compound; symmetry; case; functional; remark; result
PdTeSe; P3m1; -; rVV10; -; density of electronic states g(E) within roughly 0.4 eV on either side of the Fermi level 0.407 states/eV per atom
quartz-type GeO2; -; (0001) facet, 5.8 Å thick film; GGA-PBE; -; ionisation energy 8.16 eV
ordered GaTe0.5Se0.5; Cm; 2D slab, 2-layer; PBE+D3(BJ); -; cleaving energy 0.34 J/m²
Al2PAs; P3m1; neutral As vacancy, 36-atom cell; AM05; doubtful: the moment doesn't fit the electron count, so bands are partly filled on this k-mesh; "net spin magnetization integrated over the cell 0.779 μB; largest atomic spin magnetic moment 0.033 μB"